Calculations on the Tc interstitial in c-silicon (charge -1, spin 1, about Td symmetry, nucleus: Tc with 10 Si at 2.44 to 2.72 Å, part of the defect and with the most spin) with PBEsol on HSE06 geometries (remark: transition-metal guests' couplings missed their lab check; sensitive to the k-mesh; the orbital term is left out, and may be large) yield an isotropic ⁹⁹Tc hyperfine coupling a of -62.2 MHz and an axial ⁹⁹Tc hyperfine coupling b (A∥ = a + 2b) of 0.00 MHz.
With r²SCAN on HSE06 geometries, we obtain for Tc replacing Ga in IGZO (InGaZnO<sub>4</sub>) [#10] (Ga and Zn ordered in rows, charge +2, spin 1, about Cs symmetry, nucleus: Tc with 5 O at 1.78 to 2.10 Å, part of the defect and with the most spin) (remark: transition-metal guests' couplings missed their lab check; the orbital term is left out, and may be large) an isotropic ⁹⁹Tc hyperfine coupling a of -312 MHz and an axial ⁹⁹Tc hyperfine coupling b (A∥ = a + 2b) of 59.3 MHz.